Formula & Space group & Method & B_0 [GPa] \\
\hline
Mg3In2Cl8 & R-3m, #166 & r²SCAN+rVV10 & 15 \\
Li2CaTiO4 & Pmn21 & DFT-r2SCAN & 57 \\
Hf3VC4 & C2/m, #12 & DFT-r2SCAN & 254 \\
Sr3AlHO4 & I4/mcm, #140 & r²SCAN+rVV10 & 96 \\